We ran PBEsol on rescaled r2SCAN geometries on He trapped at a vacancy in Ir (Fm-3m) (He next to 12 Ir) (remark: not checked against measurements) and found that its Eb of interstitial He to the vacancy (no ZPE, Eb > 0 for attraction) is 5.02 eV and its trapping energy of interstitial helium at the vacancy (positive if trapping is favourable, including r2SCAN zero-point energy) is 5.03 eV.
When He bound to the Sc vacancy in cubic scandium trialuminide (Pm-3m) (He at a site neighboring 12 Al) is calculated with r2SCAN+rVV10 on rescaled r2SCAN geometries (remark: not checked against measurements), the Eb of interstitial He to the vacancy (no ZPE, Eb > 0 for attraction) is 2.28 eV and the trapping energy of interstitial helium at the vacancy (positive if trapping is favourable, including r2SCAN zero-point energy) is 2.31 eV.
When He bound to the Al vacancy in cubic ruthenium aluminide (Pm-3m) (He coordination: 7 Al + 7 Ru, one Ru atom shifted from Ru site to Al site) is calculated with RPBE on rescaled r2SCAN geometries (remark: not checked against measurements; the lone vacancy reconstructs, with one Ru atom moved from its own site to a site of Al), the Eb of interstitial He to the vacancy (no ZPE, Eb > 0 for attraction) is 2.99 eV and the trapping energy of interstitial helium at the vacancy (positive if trapping is favourable, including r2SCAN zero-point energy) is 3.01 eV.
When He trapped at a vacancy in W (Im-3m) (He next to 14 W) is calculated with RPBE on rescaled r2SCAN geometries (remark: not checked against measurements), the Eb of interstitial He to the vacancy (no ZPE, Eb > 0 for attraction) is 4.78 eV and the trapping energy of interstitial helium at the vacancy (positive if trapping is favourable, including r2SCAN zero-point energy) is 4.78 eV.
We ran r2SCAN+rVV10 on rescaled r2SCAN geometries on He bound to the N vacancy in cubic titanium nitride (Fm-3m) (He coordinated by 3 Ti and 3 N) (remark: not checked against measurements) and found that its Eb of interstitial He to the vacancy (no ZPE, Eb > 0 for attraction) is 1.58 eV and its trapping energy of interstitial helium at the vacancy (positive if trapping is favourable, including r2SCAN zero-point energy) is 1.63 eV.
We ran r2SCAN+rVV10 on rescaled r2SCAN geometries on He bound to a monovacancy in cubic rhodium (Fm-3m) (He at a site neighboring 12 Rh) (remark: not checked against measurements) and found that its Eb of interstitial He to the vacancy (no ZPE, Eb > 0 for attraction) is 3.67 eV and its trapping energy of interstitial helium at the vacancy (positive if trapping is favourable, including r2SCAN zero-point energy) is 3.68 eV.
We ran PBEsol on rescaled RPBE geometries on He bound to a monovacancy in cubic nickel (Fm-3m) (FM order, CN(He–Ni) = 12) (remark: not checked against measurements) and found that its Eb of interstitial He to the vacancy (no ZPE, Eb > 0 for attraction) is 2.72 eV and its E_bind of the He interstitial to the vacancy (positive if bound, ZPVE calculated with RPBE) is 2.72 eV.